At the r2SCAN meta-GGA level, P substituting for Al at the Σ3 (112)[1$\bar{1}$0] symmetric tilt grain boundary in CsCl-type NiAl (4.98 solutes per nm² of boundary) shows a minimum P–Ni separation of 2.25 Å, a minimum P–Al separation of 2.56 Å, a phosphorus solute charge by Bader partitioning of -0.81 e and a segregation-induced normal expansion of the grain boundary, relative to the undecorated boundary of -0.09 Å.